Within r2SCAN on HSE06 geometries, a vacant Si site neighboring a S-on-O substitution in α-quartz SiO₂ (charge +1, spin 1/2, about C1 symmetry, nucleus: S with 2 O at 1.57 to 1.59 Å, part of the defect and with the most spin) (remark: this charge is never the stable one; the isotropic part lacks core polarization) is found to have an isotropic ³³S hyperfine constant of 122 MHz and a uniaxial hyperfine constant (A∥ − a)/2 of sulfur-33 of 67.1 MHz. Within r2SCAN on HSE06 geometries, S on C's site in 4H-SiC [P63mc] (4H polytype, charge +1, spin 1/2, on the hexagonal site of C, about Cs symmetry, nucleus: S with 4 Si at 2.18 to 2.31 Å, part of the defect, 2.31 Å from the atom with the most spin) (remark: the isotropic part lacks core polarization) is found to have an isotropic ³³S hyperfine constant of 48.3 MHz and a uniaxial hyperfine constant (A∥ − a)/2 of sulfur-33 of 1.41 MHz. A S-on-O substitution in hexagonal GeO₂ (charge +1, spin 1/2, about C1 symmetry, nucleus: S with 2 Ge at 2.26 to 2.28 Å, part of the defect and with the most spin) was studied in PBEsol on HSE06 geometries (remark: a lower, rearranged state exists; the isotropic part lacks core polarization), where its isotropic ³³S hyperfine constant equals 17.4 MHz and its uniaxial hyperfine constant (A∥ − a)/2 of sulfur-33 equals 69.8 MHz. Within r2SCAN on HSE06 geometries, a S-on-O substitution neighboring a Ba-on-Hf substitution in monoclinic HfO₂ [P2₁/c] (charge -1, spin 1/2, on the O site with 3 Hf at a mean 2.08 Å, about C1 symmetry, nucleus: S with 2 O at 2.31 to 2.54 Å, 3 Hf at 2.45 to 2.71 Å and 1 Ba at 2.97 Å, part of the defect and with the most spin) (remark: this charge is never the stable one; the isotropic part lacks core polarization) is found to have an isotropic ³³S hyperfine constant of 55.1 MHz and a uniaxial hyperfine constant (A∥ − a)/2 of sulfur-33 of 58.2 MHz. Within PBEsol on HSE06 geometries, a S-on-O substitution neighboring a N-on-O substitution in beta-Ga₂O₃ [C2/m] (charge 0, spin 1/2, on the O site with 3 Ga at a mean 1.91 Å and the O site with 3 Ga at a mean 1.87 Å, about C1 symmetry, nucleus: S with 3 Ga at 2.19 to 2.28 Å, part of the defect, 3.21 Å from the atom with the most spin) (remark: this charge is never the stable one; the isotropic part lacks core polarization) is found to have an isotropic ³³S hyperfine constant of -0.43 MHz and a uniaxial hyperfine constant (A∥ − a)/2 of sulfur-33 of 4.57 MHz.